DFT results

compound  case  theory  iodine-carbon distance in the transition-state geometry, for the bond that breaks [Å]  lower bound on the imaginary-mode wavenumber of the transition state [cm-1]
pristine GaP(110) surface  etch step CF3I(g) → CF2 (on 1 Ga) + F (on 1 Ga) + I (on 1 P) (CF3I breaking its C-I bond), 1.25 nm² surface cell  r²SCAN+rVV10  2.68  127